Calculated properties

At the EAM (force field) level, Zr2Ag (Cmmm) shows an energy difference ΔE with respect to the I4/mmm ordered configuration of 1.493 meV per atom.